Calculated properties

Formula & Symmetry & Case & Method & Remark & Result \\
\hline
reaction Al(C2H5)2(Cp)* → Al(C2H5)(Cp)* + C2H5* on Al-terminated γ-TiAl(110) & - & - & RPBE//rev-vdW-DF2 & this method puts whole depositions too far uphill & reaction energy (each species adsorbed separately) -0.41 eV \\
β-Ga2O3 & C2/m & F on O's site next to a vacancy of Ga, charge -1, spin 1/2, on the Ga site with 4 O at a mean 1.84 Å and the O site with 3 Ga at a mean 1.91 Å, about Cs symmetry, nucleus: Ga with 6 O at 1.91 to 2.09 Å, 1.97 Å from the atom with the most spin, mean of 2 alike & HSE06 & the isotropic part lacks core polarization & isotropic ⁶⁹Ga hyperfine coupling a -85.7 MHz; axial ⁶⁹Ga hyperfine coupling b (A∥ = a + 2b) -0.70 MHz \\
the reaction Co(iPr-amd)2* + H* → Co(iPr-amd)* + HiPr-amd* on Si-terminated CoSi2(111) & - & HiPr-amd: N,N'-diisopropylacetamidine, iPr-amd: N,N'-diisopropylacetamidinate & optB88-vdW//rev-vdW-DF2 & this method puts whole depositions too far uphill & reaction energy (each species adsorbed separately) -2.28 eV \\
a-InGaZnO$_{4}$ (low density, 5.53 g/cc) & - & In atom (neighbours O at 2.03, 2.05, 2.07 and 2.13 Å; nearest metal Zn at 3.11 Å; 2.36 Å from the defect) at an O vacancy (charge +2; the missing O was bonded to 2 In and 1 Ga; nearest metals In at 2.4 Å, In at 2.5 Å, Ga at 2.9 Å, Ga at 3.0 Å and Zn at 3.1 Å) & LAK on r²SCAN geometries & such values missed their lab check, which had only other elements; a learned potential made the glass & quadrupole coupling C_Q of ¹¹⁵In -311 MHz; field-gradient asymmetry η 0.56 \\